DFT results

[r2SCAN] Mn4GaC2 (Cmcm): magnetisation = 1.52 T, spin polarisation at Fermi level = -5 %
[r2SCAN] CrCo2Ge (P4/mmm): magnetisation = 1.01 T, spin polarisation at Fermi level = 95 %
[r2SCAN] IrNi2Co (Pmm2): magnetisation = 1.07 T, spin polarisation at Fermi level = -57 %
[r2SCAN+rVV10] Cu2PbKBr6 (P1): magnetisation = 0.044 T, spin polarisation at Fermi level = -91 %
[r2SCAN] Zn3GaCr8S16 (R3m): magnetisation = 0.56 T, spin polarisation at Fermi level = 66 %
[r2SCAN] Pd14MnZr (P4/mmm): magnetisation = 0.27 T, spin polarisation at Fermi level = -21 %
[r2SCAN+rVV10] C12H16N2NiO8 (P-1): magnetisation = 0.071 T
[r2SCAN+rVV10] Rb2IrBr5Cl (I4mm): magnetisation = 0.044 T, spin polarisation at Fermi level = -100 %
[r2SCAN] MnPt4Al3 (R-3m): magnetisation = 0.44 T, spin polarisation at Fermi level = 4 %
[r2SCAN+rVV10] CrCoSe4 (P2/m): magnetisation = 0.27 T, spin polarisation at Fermi level = -7 %
[r2SCAN] Rh3Ba2 (Fdd2): magnetisation = 0.041 T, spin polarisation at Fermi level = -20 %
[r2SCAN] Au2Co3Ta2 (R-3m): magnetisation = 0.20 T, spin polarisation at Fermi level = 9 %
[r2SCAN] C15b Laves phase Ni4MgCa: magnetisation = 0.19 T, spin polarisation at Fermi level = -46 %
[r2SCAN] V6Si5 (Ibam): magnetisation = 0.11 T, spin polarisation at Fermi level = 16 %
[r2SCAN+rVV10] Cs3LiU2S6 (C2/m): magnetisation = 0.14 T, spin polarisation at Fermi level = 100 %
[r2SCAN] CrNi14Si (P4/mmm): magnetisation = 0.33 T, spin polarisation at Fermi level = -73 %